Computed values

Task: estimate the ωB97M-V/SMD//B3LYP-D4 with no outer waters result for [Pb(SO₄)(H₂O)₃] in water (distorted seesaw, singlet, ligand bound by 1 sulfuryl O; ligand, in any protonation state: sulfate).
Answer: IAO partial charge of Pb 1.38 e, intrinsic atomic orbital (IAO) charge of the SO₄ ligand -1.58 e, mean IAO fragment charge per aquo ligand 0.07 e and IAO charge on the most positive H 0.422 e